First-principles data

At the Boltzmann equation in PET-MAD, on a structure that the potential relaxed and DFT didn't level, tetragonal SrSe3 (space group P-421m) (temperature: 300) shows a mean lattice thermal conductivity at 300 K by the Boltzmann equation in a learned potential of 0.79 W/(m K), a lattice thermal conductivity in its best direction at 300 K by the Boltzmann equation in a learned potential of 0.85 W/(m K), a lattice thermal conductivity in its worst direction at 300 K by the Boltzmann equation in a learned potential of 0.76 W/(m K), a ratio of the best direction's lattice thermal conductivity to the worst's at 300 K by the Boltzmann equation in a learned potential of 1.12, a mean lattice thermal conductivity with one isotope of each element at 300 K by the Boltzmann equation in a learned potential of 0.80 W/(m K) and a mean width of the phonons, as a share of their frequency, at 300 K by the Boltzmann equation in a learned potential of 4.7 %.